First-principles data

We ran DFT (LDA) on the (001) V2Cl surface (C222) (17.2 Å film) (remark: doubtful: it includes the strain energy of another functional's geometry) and found that its surface energy is 4.41 J/m2.
When SnSi4 (C2) is calculated with GFN1-xTB (tight binding), the volume is 23.5 Å³/atom.